Formula; System; Method; Remark; Quartet–doublet electronic energy gap (EQ − ED) [eV]
gaseous Mo(CO)2(PH3)⁺; doublet, cation of: dicarbonyl(phosphine)molybdenum; r2SCAN-D4//ωB97X-D3(BJ); a ground state's spin is unsure; 0.34
gaseous RuF4⁺; doublet, cation of: ruthenium tetrafluoride; B2GP-PLYP-D3(BJ)//ωB97X-D3(BJ); a ground state's spin is unsure; 0.13
gaseous MoCl2(CO)3⁺; doublet, cation of: tricarbonyldichloromolybdenum; r2SCAN-D4//ωB97X-D3(BJ); -; 0.44
gaseous TaEtCl2⁻; doublet, anion of: dichloro(ethyl)tantalum; PBE0-D3(BJ)//ωB97X-D3(BJ); a ground state's spin is unsure; -0.13
gaseous Zr(OH); name: hydroxozirconium; ωB97M-V//ωB97X-D3(BJ); -; 0.33
gaseous WF3(OH)⁻; doublet, anion of: trifluoro(hydroxo)tungsten; r2SCAN-D4//ωB97X-D3(BJ); -; 0.20
gaseous Ir(thd)⁻; doublet, anion of: (2,2,6,6-tetramethyl-3,5-heptanedionato)iridium; ωB97M-V//ωB97X-D3(BJ); a ground state's spin is unsure; -0.06
gaseous Zr(NEt2); name: (diethylamido)zirconium; PBE0-D3(BJ)//ωB97X-D3(BJ); a ground state's spin is unsure; -0.06
gaseous IrF3⁺; doublet, cation of: iridium trifluoride; B2GP-PLYP-D3(BJ)//ωB97X-D3(BJ); a ground state's spin is unsure; 0.02
gaseous CoCp2; name: bis(cyclopentadienyl)cobalt; PBE0-D3(BJ)//ωB97X-D3(BJ); a ground state's spin is unsure; 0.15
gaseous La(iPr-fmd)⁻; doublet, anion of: (N,N'-diisopropylformamidinato)lanthanum; r2SCAN-D4//ωB97X-D3(BJ); -; 0.24
gaseous PtO⁻; doublet, anion of: platinum monoxide; PBE0-D3(BJ)//ωB97X-D3(BJ); -; 0.28
gaseous TiCl(NH2)⁻; doublet, anion of: amidochlorotitanium; B2GP-PLYP-D3(BJ)//ωB97X-D3(BJ); spin-contaminated; 0.15
gaseous Ru(CO)(CNMe)⁺; doublet, cation of: carbonyl(methyl isocyanide)ruthenium; r2SCAN-D4//ωB97X-D3(BJ); -; 0.40
gaseous PdCp(NH2)⁺; doublet, cation of: amido(cyclopentadienyl)palladium; r2SCAN-D4//ωB97X-D3(BJ); -; 0.47
gaseous RhOBr2; name: dibromooxorhodium; PBE0-D3(BJ)//ωB97X-D3(BJ); -; 0.54